Computed values

Task: estimate the r²SCAN result for alpha-quartz silica (remark: signs depend on the cell's orientation).
Answer: ionic Pockels coefficient r11 -0.04 pm/V and ionic Pockels coefficient r41 -0.07 pm/V

Q: What does r²SCAN give for magnesium metavanadate (Amm2)?
A: The Fröhlich polaron constant α of conduction electrons is 4.01, the polaron binding energy E_pol (electron) is 325 meV, the polaron effective mass m*_p (electron) is 8.3 m_0 and the mean longitudinal optical phonon energy is 77 meV.

Task: estimate the r2SCAN+U result for Sc₃MoO₆ (R3̄).
Answer: Sc RMS displacement per axis at 298 K 0.063 angstrom, Mo RMS displacement per axis at 298 K 0.057 angstrom and O RMS displacement per axis at 298 K 0.073 angstrom

Task: estimate the r2SCAN+rVV10 result for Ag2In2Se3S (C2).
Answer: constant-volume specific heat (Cv, 298 K) 0.266 J g⁻¹ K⁻¹

Task: estimate the r²SCAN result for tetragonal magnesium cobalt hydride.
Answer: phonon free energy at 50 K 146 meV per atom, phonon free energy at 100 K 145 meV per atom, phonon free energy at 200 K 140 meV per atom, phonon free energy at 298 K 130 meV per atom, phonon free energy at 600 K 75 meV per atom and phonon free energy at 1000 K -41 meV per atom

Q: What does r2SCAN+rVV10 give for Ba₂Bi₂O₂Te₃ (C2/m) (at 300 K)?
A: The percentage ratio of third-order to harmonic forces under classical thermal sampling is 20, the percent of heat-carrying phonon scattering due to four-phonon processes is 14 and the off-diagonal contribution to lattice thermal conductivity in percent is 7.

Task: estimate the r²SCAN result for Ag3AuSe2 (I4132).
Answer: closest Au–Se contact distance 2.48 angstrom and closest Ag–Se contact distance 2.76 angstrom

Task: estimate the HSE result for rock-salt PrN (Fm-3m).
Answer: 300 K intrinsic carrier concentration 5.2e+14 cm⁻³, 600 K intrinsic carrier concentration 3.2e+17 cm⁻³ and 900 K intrinsic carrier concentration 3.9e+18 cm⁻³